{"compound": "orthorhombic GaY₂", "space_group": "Pnma", "system": "(012)-oriented surface", "method": "r²SCAN+rVV10", "work function φ [eV]": 3.24}